DFT results

Crystal & Symmetry & System & Functional & Remark & ω_max(Γ) [1/cm] \\
\hline
Tl₂ZrF₆ & No. 164 & P = 2.5 GPa & SOGGA & without LO-TO splitting & 577 \\
HfAg5 & P-62m & - & PBEsol & without LO-TO splitting & 165 \\
Fe₃GaAl₂ & No. 123 & -3.6% equibiaxial strain in (001) & PBEsol & without LO-TO splitting & 366 \\
Mg7ZnO8 & Cmmm & - & PBEsol & without LO-TO splitting & 572 \\